PET-OMat-S (machine-learned potential) gives ordered SiSe$_{1.5}$S$_{0.5}$ [C2] a cell volume per atom of 26.7 Å^3/atom.